Crystal, Case, Theory, Remark, Result
Si vacancy with added 3 H near the interface of pseudomorphic Si0.75Ge0.25 on Si(001), 3.4 Å into the Si0.75Ge0.25 from interface 1, TASK, one site in one model; one charge is only metastable; the same calculation in HSE06 missed its lab check, +1/0 CTL relative to the Si0.75Ge0.25 VBM -0.16 eV
an O vacancy with added N near the interface of SiO2 on Si0.75Ge0.25(001) strained to Si, 0.3 Å into the Si0.75Ge0.25 from interface 1, HISS, one site in one model; a metastable level in HSE06; the same calculation in HSE06 missed its lab check, 0/-1 CTL relative to the Si0.75Ge0.25 VBM 0.28 eV